Q: What does r2SCAN+rVV10 give for MgBeI₄ (I222)?
A: The bulk modulus is 9 GPa.

Q: What does r²SCAN give for CaGdLuO₄ (Imma)?
A: The bulk modulus is 121 GPa.